Calculated properties

DFT-HSE06 predicts that orthorhombic BaIrAl4 (#51) has a formation energy of -0.64 eV per atom.
DFT-r2SCAN gives the (110) surface plane of monoclinic SrY4Se5 (#12) (7.7 Å film) a work function of 3.30 eV.
DFT-PBEsol gives the (010) surface plane of monoclinic MgCd3S2Te2 (#8) (6.5 Å film) an electron affinity of 3.77 eV.
r2SCAN+rVV10 predicts that the (101) surface plane of tetragonal Sc5Co4Cu (#123) (12.0 Å film) has a density of states within about 0.2 eV of the Fermi level of 0.626 states/eV per atom.
HSE06+D3 predicts that triclinic BiSb3Se8 (#1) has a volume of 28.7 Å³ per atom.
DFT-HSE06 gives monoclinic MnTiVS4 (#8) a net magnetic moment of 0.48 μB per atom.
optB88-vdW gives tetragonal Ca2CoNiO2 (#121) a calculated band gap of 0.00 eV.
DFT-r2SCAN gives the point defect Ir_Ru[0] (site 1 of 2) in tetragonal Ru2IrCuAl4 (#123) (32-atom cell) a mean outward shift of the defect site's first shell of neighbours of 0.024 Å and a largest shift of a host atom of 0.025 Å.
optPBE-vdW gives the point defect Zn_Ga (site 1 of 5) in trigonal Ga5AlAs4Sb2 (#156) (1 in 20) a calculated gap between filled and empty levels of 0.000 eV.
MS-B86bl predicts that the (10-11) surface plane of rhombohedral AgCu8 (#148) (7.6 Å film) has a work function of 4.18 eV.
DFT-HSE06 predicts that BeCd4Te5 (Imm2) has a calculated smallest direct gap of 1.792 eV.
HISS predicts that the (110) surface plane of cubic Mn2FeSn (#216) (6.3 Å film) (remark: doubtful: it includes the strain energy of another functional's geometry) has a surface energy of 0.32 J/m².
DFT-r2SCAN predicts that the (110) surface plane of tetragonal Ti2NiAu (#99) (6.7 Å film) has a mean distance to the nearest neighbour of 2.520 Å, a distance between the film's outermost nuclei of 4.589 Å and a shortest distance between two atoms of 2.351 Å.
r2SCAN+rVV10 gives the point defect Ga_Si in a sheet of SiS2 (6.25% Ga) (remark: doubtful) a net spin moment of the cell of 1 μB.
MS1 predicts that the point defect Nb_Li[0] (site 1 of 3) in monoclinic Li5NbO5 (#15) (44-atom cell) has a net spin moment of the cell of 2 μB and a largest spin moment on one atom of 1.064 μB.
PBEsol+DMFT predicts that L12 MnPt3 (#221) has a largest lasting moment of a d shell in the paramagnet of 3.960 μB and a largest instantaneous moment of a d shell of 4.066 μB.